First-principles data

According to PBEsol, Al3GaPt2Si2Sr2 (space group C2) has a volume of 19.4 Å³ per atom. At the HSE06+D3(BJ) level, Ta-site Pt (site 1 of 2) in 4Hb-tantalum(IV) sulfide (space group P63/mmc) (1 out of 12) shows a substitution energy of 3.05 eV. According to HSE06, SrAgCuGe2 (space group I-4m2) has a bulk modulus of 69 GPa. According to r2SCAN, In-site Hg (next to 4 Ga and 8 In) in BiGaIn6 (space group P4/mmm) (1 out of 24) has a lattice constant a of 4.912 Å, a lattice constant c of 8.690 Å, a mean distance from the doped site to its 12 nearest neighbours of 3.263 Å and a change in volume per atom of -0.269 %. According to r2SCAN, HfN4Se2Ti3 (space group Cm) has a volume of 13.4 Å³ per atom. At the PBEsol level, In2LiSr3 (space group P2/m) shows a volume of 32.8 Å³ per atom. According to MACE-MPA-0 (machine-learned potential), the neutral N vacancy in AlInNSb (space group P3m1) (36-atom supercell, elemental reference states) has a formation energy of 0.87 eV. According to PBEsol, the neutral K vacancy (9-fold site) in As4K7Ta (space group Pmn21) (24-atom supercell, elemental reference states) has a formation energy of 0.99 eV. According to r2SCAN, Ac2AlO6V (space group Fm-3m) (remark: doubtful: the run may have ended in a false, metastable or unconverged electronic or spin state) has a density of states within about 0.4 eV of the Fermi level of 0.347 states/eV per atom and a spin polarisation near the Fermi level of 100 %. According to PBEsol, the (11-20) surface of Sr2BiI (space group R-3m) (4.9 Å film) has an electron affinity of 2.69 eV. According to HSE03, Hf2TaS3Te3 (space group Cm) has a theoretical band gap of 0.00 eV. At the r2SCAN level, the neutral Al vacancy in AlGa3P2Sb2 (space group Amm2) (32-atom host supercell) shows a mean outward shift of the defect site's first shell of neighbours of -0.243 Å and a largest shift of a host atom of 0.481 Å. At the rSCAN level, NbO11PbTaV2 (space group R3m) (remark: doubtful: it includes the strain energy of another functional's geometry) shows a formation energy of -2.66 eV per atom. At the SCAN+rVV10 level, a (110)-oriented Fe2RhTi surface (space group F-43m) (6.2 Å thick film) (remark: doubtful) shows a work function of 4.65 eV. At the r2SCAN+rVV10 level, a (11-20)-oriented CSc3 surface (space group R-3m) (6.5 Å thick film) (remark: doubtful: it includes the strain energy of another functional's geometry) shows a surface energy of 1.66 J/m². According to PBEsol+DMFT, Te-site I (next to 3 Mo) in MoS3TeV (space group P3m1) (doped with 16.7% iodine) has a largest lasting moment of a d shell in the paramagnet of 0.770 μB and a largest instantaneous moment of a d shell of 1.988 μB. At the HISS level, a (110)-oriented O7V2Y2 surface (space group C2/m) (10.7 Å thick film) shows a largest spin moment on one atom of 1.472 μB. According to HISS, a sheet of BiAsSe3 (space group R3m) (1 layer) has an electron affinity of 4.87 eV. At the BEEF-vdW level, CaCo2P2 (space group P4/nmm) shows a density of states within about 0.2 eV of the Fermi level of 0.584 states/eV per atom. At the PET-OMat-S (machine-learned potential) level, FeIr2Pt (space group I-4m2) shows a shear modulus (Hill average) of 156.7 GPa, a Young's modulus (Hill average) of 362.9 GPa, an elastic constant C11 of 311.7 GPa, an elastic constant C12 of 115.6 GPa, an elastic constant C13 of 95.70 GPa and an elastic constant C33 of 354.2 GPa. At the r2SCAN level, a (110)-oriented AgAuScY surface (space group F-43m) (4.9 Å thick film) (remark: doubtful) shows a density of states within about 0.2 eV of the Fermi level of 0.960 states/eV per atom. According to rev-vdW-DF2, a (100)-oriented GaInPSb surface (space group Pmm2) (6.3 Å thick film) has a theoretical band gap of 0.00 eV. At the SevenNet-0 (machine-learned potential) level, As3PSc8Se4 (space group R-3m) shows a shear modulus (Hill average) of 32.30 GPa, a Young's modulus (Hill average) of 84.83 GPa, an elastic constant C11 of 113.4 GPa, an elastic constant C12 of 50.40 GPa, an elastic constant C13 of 59.22 GPa and an elastic constant C33 of 118.6 GPa. At the PET-OMAD-S (machine-learned potential) level, a (110)-oriented Mg2TiZr surface (space group P4mm) (6.3 Å thick film) shows a surface energy of 1.24 J/m². According to TM, Ag3Pd2Sn (space group C2) has a formation energy of -0.21 eV per atom. At the r2SCAN level, a (11-20)-oriented CHf2N3Ta2 surface (space group P-3m1) (6.1 Å thick film) shows a work function of 4.24 eV. At the r2SCAN level, Ga substituting for Ge (site 4 of 4) in Gd2Ge2O7 (space group P1) (1 in 8) shows a net spin moment of the cell of 55 μB and a largest spin moment on one atom of 6.941 μB. According to r2SCAN+SOC, the neutral Nb vacancy in Ba3KNb4O12 (space group P4/mmm) (40-atom host supercell) has a density of states within about 0.4 eV of the Fermi level of 0.104 states/eV per atom. At the AK13 level, Mg-site Mo (site 2 of 3) in beta-magnesium orthosilicate (1 out of 16) shows a theoretical widest gap near the Fermi level of 2.819 eV and a theoretical gap between filled and empty levels of 1.771 eV. Measurements on undoped Mg2SiO4 (forsterite, Pnma) find a band gap of 8.7 eV (300 K, normal-incidence specular reflectance). At the HISS level, Rh-site Ir in Al4EuRhSi2 (space group P4/mmm) (1 out of 4) shows a density of states within about 0.4 eV of the Fermi level of 0.186 states/eV per atom, a spin polarisation near the Fermi level of 4.65 %, a net spin moment of the cell of 27.74 μB and a largest spin moment on one atom of 6.942 μB. According to PBEsol, AuTiZn2 (space group Fm-3m) has a bulk modulus of 142 GPa. At the r2SCAN level, a (10-10)-oriented AsFe3 surface (space group P63/mmc) (8.7 Å thick film) (remark: doubtful) shows a surface energy of 1.05 J/m².